Formula  Symmetry  System  Method  Remark  Result
Sb2AlP2As  I4/mmm  -  PBEsol+D3(BJ)  doubtful  density of states within about 0.2 eV of the Fermi level 0.199 states/eV per atom
PbPt2Ge2  P6_3/mmc, hexagonal  -  GGA-PBEsol  -  density of states within about 0.2 eV of the Fermi level 0.372 states/eV per atom; shear modulus (Hill average) 34.70 GPa; Young's modulus (Hill average) 94.97 GPa; elastic constant C11 159.6 GPa; elastic constant C12 110.4 GPa; elastic constant C13 87.91 GPa
Sr2Pt4Si3  I-4m2  -1% biaxial strain in the (100) plane  GGA-PBEsol  -  density of states within about 0.2 eV of the Fermi level 0.581 states/eV per atom; energy relative to the unstrained cell 2.039 meV/atom; mean in-plane stress, positive in tension -1.678 GPa
CoPd2PtNi4  P4/mmm  -  HSE06 hybrid DFT  -  density of states within about 0.2 eV of the Fermi level 0.408 states/eV per atom; spin polarisation near the Fermi level -36.82 %; largest spin moment on one atom 2.214 μB
NbTiSc2Ge2  P-4m2, tetragonal  +3% equibiaxial strain in (001), other strain components zero  OFR2  -  density of states within about 0.2 eV of the Fermi level 0.705 states/eV per atom
PtFePdNi  P2/m  -  optB88-vdW  -  density of states within about 0.2 eV of the Fermi level 1.015 states/eV per atom; mean Fermi velocity 2.964 10⁵ m/s; spin polarisation near the Fermi level -63.45 %; largest spin moment on one atom 2.988 μB
HgPbS2  P4/mmm, tetragonal  -  HSE06 hybrid DFT  -  density of states within about 0.2 eV of the Fermi level 0.156 states/eV per atom; mean Fermi velocity 8.542 10⁵ m/s
AgCuPt2Mn4  C222, orthorhombic  -  BEEF-vdW  -  density of states within about 0.2 eV of the Fermi level 0.439 states/eV per atom; spin polarisation near the Fermi level -7.27 %; largest spin moment on one atom 3.681 μB
TiWCSi  R3m  -2.4% biaxial strain in the (0001) plane  rSCAN  -  density of states within about 0.2 eV of the Fermi level 0.772 states/eV per atom; mean Fermi velocity 3.951 10⁵ m/s
BiIn2Cu6Sb  P-6m2, hexagonal  -  BLYP  doubtful: the k-mesh, or the interpolation on it, may be too coarse  density of states within about 0.2 eV of the Fermi level 0.420 states/eV per atom
B2 TaRu  Pm-3m  -  LDA (VWN)  -  density of states within about 0.2 eV of the Fermi level 1.576 states/eV per atom; mean Fermi velocity 3.411 10⁵ m/s
Ta3Ru3Pd2  Pmmm  -  GGA-PBEsol  -  density of states within about 0.2 eV of the Fermi level 0.729 states/eV per atom
Cu4BaAs2  R-3m, rhombohedral  +1.6% equibiaxial strain in (0001), other strain components zero  GGA-PBEsol  -  density of states within about 0.2 eV of the Fermi level 0.250 states/eV per atom; energy relative to the unstrained cell 5.765 meV/atom; mean in-plane stress, positive in tension 3.370 GPa
Cu2AgIr  P2/m, monoclinic  -  GGA-PBEsol  -  density of states within about 0.2 eV of the Fermi level 0.702 states/eV per atom; mean Fermi velocity 3.963 10⁵ m/s
NiCoCeAs2  P4/nmm, tetragonal  uniaxial strain ∥ [110]: -3.6%  rMS-RPBEl  -  density of states within about 0.2 eV of the Fermi level 0.654 states/eV per atom
Cu4IrTi  F-43m, cubic  (001)-plane biaxial strain: +1.2%  GGA-PBEsol  -  density of states within about 0.2 eV of the Fermi level 0.795 states/eV per atom; energy relative to the unstrained cell 3.690 meV/atom; mean in-plane stress, positive in tension 3.923 GPa
CuAgIrCo  Pmm2, orthorhombic  -  GGA-PBEsol  -  density of states within about 0.2 eV of the Fermi level 1.136 states/eV per atom; mean Fermi velocity 2.763 10⁵ m/s; spin polarisation near the Fermi level -50.89 %; shear modulus (Hill average) 60.84 GPa; Young's modulus (Hill average) 165.8 GPa; largest spin moment on one atom 1.565 μB
MnV5Si2  P-4m2, tetragonal  uniaxial strain ∥ [001]: +0.75%  r2SCAN meta-GGA  -  density of states within about 0.2 eV of the Fermi level 0.605 states/eV per atom; energy relative to the unstrained cell 0.866 meV/atom; uniaxial stress, positive in tension 3.119 GPa
CsRb3Pb2Sb4  Amm2  -  SCAN  doubtful  density of states within about 0.2 eV of the Fermi level 0.842 states/eV per atom
AuIn2  Fm-3m  -1.5% biaxial strain in the (110) plane  WC  -  density of states within about 0.2 eV of the Fermi level 0.342 states/eV per atom; mean Fermi velocity 11.54 10⁵ m/s
Ru3Cr  Pmm2, orthorhombic  -  HSE03  -  density of states within about 0.2 eV of the Fermi level 0.780 states/eV per atom; mean Fermi velocity 4.926 10⁵ m/s
CoGe2 (cobalt digermanide)  P4_2/mnm, tetragonal  +3% equibiaxial strain in (001), other strain components zero  r2SCAN+SOC  -  density of states within about 0.2 eV of the Fermi level 0.507 states/eV per atom
ScVIr6  P4/mmm  +2.25% shear strain between [100] and [001]  LDA (VWN)  -  density of states within about 0.2 eV of the Fermi level 0.778 states/eV per atom
NbBaAs2  P6_3/mmc, hexagonal  -  DFT-LDA  -  density of states within about 0.2 eV of the Fermi level 0.660 states/eV per atom